O vacancy with added 2 H near the interface of SiO2 on Si(001) (model 3), distance from interface 1 into the amorphous SiO2: 0.4 Å by r²SCAN (remark: one site in one model; one charge is only metastable; the same calculation in HSE06 missed its lab check) → ε(+2/0) − E_VBM, Si -0.76 eV
N vacancy near the Si3N4-on-Si(001) interface after O addition to the defect, distance from interface 1 into the amorphous Si3N4: 2.1 Å by HISS (remark: one site in one model; includes a wider rearrangement of the stack; the defect moves or rebonds away from this site; the same calculation in HSE06 missed its lab check) → ε(+1/-1) − E_VBM, Si 0.72 eV
Si vacancy near the interface in a HfO2/SiO2/Si(110) stack, 4.4 Å into the Si from interface 4, the lower (110) face of Si against SiO2, at a site bonded to 4 Si by TASK (remark: one site in one model; a nearby site is lower; a lower state of another sort isn't counted; a broken-symmetry spin state; the same calculation in HSE06 missed its lab check) → ε(0/-1) − E_VBM, Si 0.50 eV
interstitial H near the interfaces of the Hf0.5Zr0.5O2/SiO2/Si(001) structure, 3.1 Å into the amorphous Hf0.5Zr0.5O2 from interface 2, the first interface of SiO2 with Hf0.5Zr0.5O2, bonded to 1 O at charge +1, bonded to 2 Hf + 1 Zr at charge -1 by r²SCAN (remark: one site in one model; one charge is only metastable; the glass itself may hold the carrier; the H stays a proton, with its electrons on the stack's own atoms; the same calculation in HSE06 missed its lab check) → ε(+1/0) − E_VBM, Si 1.20 eV
near-interface Si vacancy in HfO2/Si(001), 0.3 Å into the Si from interface 2, the lower (001) face of Si against HfO2, at a site bonded to 2 O + 2 Si by HSE06 (remark: one site in one model; one charge is only metastable; the defect moves or rebonds away from this site; includes a wider rearrangement of the stack; this method missed its lab check) → ε(+2/+1) − E_VBM, Si 1.29 eV, trap level depth Ec − Et for the +2/+1 transition, relative to Ec of silicon -0.16 eV, ε(+2/+1) − E_VBM, a-HfO2 4.16 eV, CTL (+2/+1) depth below the a-HfO2 CBM 1.40 eV, ε(+1/0) − E_VBM, Si -0.95 eV, trap level depth Ec − Et for the +1/0 transition, relative to Ec of silicon 2.07 eV
interstitial H near the interfaces of the ZrO2/SiO2/Si(001) structure, 1.3 Å into the amorphous SiO2 from interface 1, the upper (001) face of Si against SiO2, bonded to 1 O at charge +1, bonded to 1 Si at charge -1 by r²SCAN (remark: one site in one model; its rebonding leaves an atom further out short of a bond; not converged with the cell's size; its depth differs with its charge; the same calculation in HSE06 missed its lab check) → ε(0/-1) − E_VBM, Si 0.41 eV
missing oxygen atom with 2 added hydrogen atoms near the Si(001)/Si4O5N2 interface, distance from interface 1 into the amorphous Si4O5N2: 1.5 Å by TASK (remark: one site in one model; one charge is only metastable; its depth differs with its charge; the same calculation in HSE06 missed its lab check) → ε(+1/0) − E_VBM, Si -1.86 eV
a Si vacancy near the interface of Si2N2O on Si(001), 0.9 Å into the Si from interface 2, at a site bonded to 1 N + 1 O + 2 Si by HISS (remark: one site in one model; a broken-symmetry spin state; the same calculation in HSE06 missed its lab check) → ε(+1/0) − E_VBM, Si 0.29 eV